| Compound | Symmetry | Case | Functional | Remark | F–In bond-stretching force constant k (2 closest In among the neighbours of F and of its original site) [eV/Å²] | Radial force constant for the 3rd to 4th shortest F–In contacts (counting In atoms neighbouring F or its unrelaxed site) [eV/Å²] |
|---|---|---|---|---|---|---|
| zinc-blende indium phosphide | F4̄3m, no. 216 | fluorine substitutional on phosphorus, uncharged defect, fluorine relaxed away from the ideal site, effectively an interstitial with an adjacent vacancy | HSE06 | rough, as an atom is too loosely held to be harmonic | 3.4 | -0.1 |